formula & symmetry & method & remark & energy relative to the composition-weighted average of SrMg$_{4}$O$_{5}$ and SrZn$_{4}$O$_{5}$ in their C2/m forms [meV/atom] \\
\hline
monoclinic SrMg$_{2}$Zn$_{2}$O$_{5}$ & No. 12 & LDA & doubtful: it includes the strain energy of another functional's geometry & -26.78 \\